{"formula": "Ge(110), with one H on each top Ge atom, after adsorbing 4.4 O per nm²", "case": "reaction H2O(g) → O(surface) + H2(g), 1.36 nm² cell", "xc": "r²SCAN+rVV10", "remark": "this method missed its lab check on metals", "ΔE_r averaged over coverage from 0 to this value [eV]": -0.29}